Calculations on a (112)-oriented surface of D022 TiAl3 with DFT (r2SCAN) yield an adsorption energy of intact H2O (r²SCAN) of -0.72 eV.

Calculations on a (101)-oriented surface of Ir3Ge (I4/mcm, tetragonal) with DFT (r2SCAN) yield an adsorption energy of intact H2O (r²SCAN) of -0.55 eV.

With DFT (r2SCAN), we obtain for the (110) surface of Mg2FeIr5B2 (P4/mbm) an adsorption energy of intact H2O (r²SCAN) of -0.97 eV.

Calculations on a (100)-oriented surface of BaAg12 (I4/mmm, tetragonal) with DFT (r2SCAN) yield an adsorption energy of intact H2O (r²SCAN) of -0.68 eV.